Computed values

Q: What does HSE06 give for InGa2N3 in Imm2?
A: The computed smallest direct gap is 1.86 eV.

Q: What does HSE06 give for Mo4BS8Cl3 in P-6?
A: The computed smallest direct gap is 2.17 eV.

Q: What does HSE06 give for MgInAlGeAs4 in I-4?
A: The computed smallest direct gap is 1.17 eV.

Task: estimate the HSE06 result for LiGaWMo2O8 in Cm.
Answer: computed smallest direct gap 2.90 eV, computed E_gap with SO coupling 2.79 eV, mass per unit volume 6.80 g/cm^3 and E_compound − E_competing phases 57 meV/atom